DFT results

formula & space group & case & functional & result \\
\hline
Sc$_2$S$_3$ & Fddd & Pt-on-Sc substitution (PtSc) (site 1 of 2), site fraction 1/16 & hybrid DFT (HSE06) & lattice parameter a 7.424 angstrom; lattice parameter b 10.37 angstrom; length of lattice vector c 22.03 angstrom; average bond length at the dopant site (6 nearest neighbors) 2.498 angstrom; relative variation of the volume per atom -0.623 % \\
LaCu$_4$P$_3$ & P4/mmm & - & r2SCAN+D4 & density of states within about 0.4 eV of the Fermi energy 0.340 states/eV per atom \\